Computed values

| crystal | symmetry | case | functional | remark | change in the relaxed work of separation per Y atom (its segregation energy from the crystal to the new surface, negative if it embrittles) [eV] | relative change in the relaxed work of separation (from the pure crystal's) [%] |
|---|---|---|---|---|---|---|
| copper (Cu) | Fm-3m | cleavage fracture on a (100) plane decorated with Y_Cu substitutional defects, 1 Y per 4 primitive in-plane unit cells (planar density 3.92 × 10¹⁴ cm⁻²), electrically neutral cell, fracture plane between layers initially 1.79 Å apart | RPBE on rescaled r2SCAN geometries | the same calculation in r2SCAN missed its lab check | -1.37 | -32.7 |